Simulation summary

Q: What does r2SCAN ΔSCF on r2SCAN+rVV10 geometries give for a surface F atom (bonded to 3 Hf; 3.6 Å below the adsorbate-free surface's top heavy atom; one of 2 alike) beside intact adsorbed HfI4 on monoclinic HfO2 (-111) surface after fluorination (18.3 × 10¹⁴ F atoms/cm²) (0.76 nm⁻² coverage) (remark: its lab check passed, but had no case like this; the surface is metastable, as it has a lower form; at best metastable, as a reacted form is lower; a bond of the surface opens)?
A: The BE(F 1s) relative to E_vac of the surface prior to adsorption (single-line experimental calibration) is 692.62 eV.